[HSE06 hybrid DFT] Sr2OsO6 [P-3] (remark: doubtful): mean electron mass = 0.96 m_e
[r2SCAN meta-GGA] ordered Al2Se1.5S0.5Te [C2]: volume = 26.0 Å³/atom
[PET-OMat-S+D3(BJ) (machine-learned potential)] ordered GaP0.4As0.4Sb0.2 [R3m], at a pressure of 3 GPa: volume = 22.0 Å³/atom
[r2SCAN+rVV10] TaNi2Al [Fm-3m], +0.5% biaxial strain in the (001) plane: volume = 13.0 Å³/atom
[rVV10] NiAsTe [P3m1]: lowest optical phonon at the zone centre (negative if imaginary) = 96.32 cm⁻¹
[GGA-PBEsol] In4Ga3Sb7 [R3m]: bulk modulus = 45 GPa
[r2SCAN meta-GGA] L12 Ag3In, +1.12% shear, axes [001] and [110]: mean distance to the nearest neighbour = 2.950 Å, shortest distance from In to its first shell of neighbours = 2.950 Å, longest distance from In to its first shell of neighbours = 2.973 Å
[BEEF-vdW] Mg2ScZn6 [P6/mmm], in the unit cell of Mg2TiZn6: density of states within about 0.2 eV of the Fermi level = 0.473 states/eV per atom
[PET-MAD-S 1.6 (machine-learned potential)] V3Te4 [P63/m]: bulk modulus = 51 GPa
[vdW-DF] Pb3Hg2S3Te2 [R3m] (remark: doubtful: the gap is so narrow that the bands may be inverted): hole mass (harmonic mean over directions) = 0.493 m_e
[HSE06 hybrid DFT] ZnGe2O5 [C2/c]: mean distance from the Zn site to its 7 nearest neighbours = 2.304 Å
[r2SCAN meta-GGA] ordered Mg0.4Zn0.6S0.2Se0.8 [R3m], biaxially strained by -0.8% in the (10-10) plane: lowest optical phonon at the zone centre (negative if imaginary) = 36.68 cm⁻¹
[r2SCAN meta-GGA] LaLu3N2Se2F2 [Cm] (remark: without LO-TO splitting): top optical phonon = 597 cm-1
[HISS] Ir5Al4Ge [P4/mmm], uniaxial strain ε = -1% along [110]: calculated band gap = 0.00 eV
[HSE06 hybrid DFT] Pt6CuSb [Fm-3m]: lowest optical phonon at the zone centre (negative if imaginary) = 13.78 cm⁻¹
[AM05] HfZrMn4 [F-43m], +1% uniaxial strain along [110], other dimensions held: net moment = 0.47 μB/atom